When CoCO3 (R-3c) is calculated with r2SCAN+rVV10, the magnetization M is 0.00 Bohr magnetons per atom.

We ran r2SCAN on Ba$_2$Mg$_{14}$Zn$_3$ (R-3m, rhombohedral) and found that its magnetization M is 0.00 Bohr magnetons per atom.

When ZnFe$_3$O$_4$ (C2/c, monoclinic) is calculated with PBE+U, the magnetization M is 0.00 Bohr magnetons per atom.

When KAlTiO$_4$ (P31c, trigonal) is calculated with r2SCAN, the magnetization M is 0.00 Bohr magnetons per atom.

When RbK2BO3 (Pmmn) is calculated with r2SCAN, the magnetization M is 0.00 Bohr magnetons per atom.

We ran r2SCAN on marcasite-type MnSb$_2$ and found that its magnetization M is 0.00 Bohr magnetons per atom.

We ran PBE on CsNbCl$_3$ (P6$_3$/mmc, hexagonal) and found that its magnetization M is 0.60 Bohr magnetons per atom.

When SrCaMgIn$_7$ (Pmm2, orthorhombic) is calculated with r2SCAN, the magnetization M is 0.00 Bohr magnetons per atom.

We ran r2SCAN on Pb$_3$Te$_2$Se (Imm2, orthorhombic) and found that its magnetization M is 0.00 Bohr magnetons per atom.

We ran r2SCAN on CeOs4B4 (P42/n) and found that its magnetization M is 0.00 Bohr magnetons per atom.

We ran PBE on RbZr$_2$F$_9$ (P321, trigonal) and found that its magnetization M is 0.00 Bohr magnetons per atom.

When Sr$_4$FeOS$_4$ (R-3m, rhombohedral) is calculated with r2SCAN, the magnetization M is 0.00 Bohr magnetons per atom.

When BeCO$_3$·H$_2$O (Pc, monoclinic) is calculated with HSE06, the magnetization M is 0.00 Bohr magnetons per atom.

When V$_5$Sn$_3$Sb (P6$_3$/mcm, hexagonal) is calculated with PBEsol (remark: the magnetic order is undecided), the magnetization M is 0.29 Bohr magnetons per atom.

We ran r2SCAN on HfMnPd$_2$ (I4/mmm, tetragonal) and found that its magnetization M is 0.00 Bohr magnetons per atom.

When NiThI$_6$ (R3, rhombohedral) is calculated with r2SCAN+rVV10 (remark: the magnetic order is undecided), the magnetization M is 0.25 Bohr magnetons per atom.